{"formula": "(101)-oriented alpha-cristobalite SiO2 with 4.9 Q3 Si-OH surface sites per nm²", "case": "band of the bend of OH bonded to Al and Si (one mode per cell) at the reacting site before the step Al-O-H* + HfCl4 → Al-O-HfCl3* + HCl (earlier: AlMe3 monomer binds at O-H and loses Me as CH4, then H2O replaces the grafted group's Me with OH, releasing CH4 (twice)), 1.6 nm² supercell", "xc": "rev-vdW-DF2", "remark": "such values missed their lab check in r2SCAN+rVV10", "harm. freq. [cm⁻¹]": 1142}